Simulation summary

Crystal  Functional  Result
CH<sub>3</sub>CH<sub>2</sub>OH(ads) → CH<sub>2</sub>CH<sub>2</sub>OH(ads) + H(ads) on the Ru(0001) surface  rev-vdW-DF2  r(C···H) of the scissile bond in the transition structure 1.52 Å; modulus of the imaginary harmonic frequency of the transition structure on a rigid slab 966 cm⁻¹; net adsorbate charge at the transition state from Bader analysis -0.13 e; ΔE<sub>ZPE</sub>‡ for the forward reaction -0.15 eV
CCHCHCHCHC(ads) → CCHCHCCHC(ads) + H(ads) on the Rh(111) surface  rev-vdW-DF2  r(C···H) of the scissile bond in the transition structure 1.54 Å; modulus of the imaginary harmonic frequency of the transition structure on a rigid slab 962 cm⁻¹; net adsorbate charge at the transition state from Bader analysis -0.66 e; ΔE<sub>ZPE</sub>‡ for the forward reaction -0.20 eV
CHCHCCHO* + O* → CHCHCCO* + OH* step on the (111) surface of Ir  rev-vdW-DF2  r(C···H) of the scissile bond in the transition structure 1.43 Å; hydrogen-oxygen distance in the activated complex (bond being formed) 1.26 Å; modulus of the imaginary harmonic frequency of the transition structure on a rigid slab 1631 cm⁻¹; net adsorbate charge at the transition state from Bader analysis -1.29 e; ΔE<sub>ZPE</sub>‡ for the forward reaction -0.16 eV
the reaction cyclo[CH2CH2CH2CH2CH2CH2]* → cyclo[CH2CH2CH2CH2CH2CH]* + H* on Mo(111)  rev-vdW-DF2  r(C···H) of the scissile bond in the transition structure 1.60 Å; modulus of the imaginary harmonic frequency of the transition structure on a rigid slab 750 cm⁻¹; net adsorbate charge at the transition state from Bader analysis -0.38 e; ΔE<sub>ZPE</sub>‡ for the forward reaction -0.19 eV